Simulation summary

RuCuAl3 (I4mm) | WC | density of states within about 0.2 eV of the Fermi level: 0.259 states/eV per atom
C4Cl3CoO4Sn (R3) | HSE06+D3 | electron effective mass: 3.00 electron masses
C₁₅H₇Cl₂N₄O₂ (No. 14) | LDA | computed band gap: 0.3 eV
AuO (No. 14) | r²SCAN (remark: doubtful) | lattice constant a: 5.907 Å | mean distance to the nearest neighbour: 2.018 Å
PtNi₂Cu₂Al₅ (No. 99) | LDA | density of states within about 0.2 eV of the Fermi level: 0.313 states/eV per atom
Cu2CdSiO2Te2 (C2) | HSE | computed smallest direct gap: 1.661 eV | median energy of the optical transitions: 5.112 eV
TlFeCl₆ (No. 148) | GGA-PBEsol | magnetic moment: 0.6 μB per atom
CsHBr₂ (No. 140), shear strain of +2.25% between the [110] and [001] directions | r²SCAN | energy relative to the unstrained cell: 0.257 meV/atom | shear stress: 0.106 GPa
KRuBi₂O₆ (No. 146), -3.6% biaxial strain parallel to (0001) | GGA-PBEsol | strain normal to the (0001) plane: 4.715 %
GaAl₄P₄As (No. 160), shear strain of +3.6% between the [0001] and [11-20] directions | revPBE0 | computed smallest direct gap: 3.477 eV | median energy of the optical transitions: 6.404 eV
Nb3Co3GeSi2 (P-6) | GGA-PBEsol | density of states within about 0.2 eV of the Fermi level: 0.844 states/eV per atom | spin polarisation near the Fermi level: -10.84 % | largest spin moment on one atom: 0.258 μB
MnPdNi₆ (No. 187) | PET-OMat-S (machine-learned potential) | volume: 12 Å³ per atom